DFT results

C<sub>8</sub>H<sub>14</sub>N<sub>2</sub>O<sub>5</sub> in No. 9 by r2SCAN with spin–orbit coupling → r²SCAN energy gap with spin-orbit interaction 4.65 eV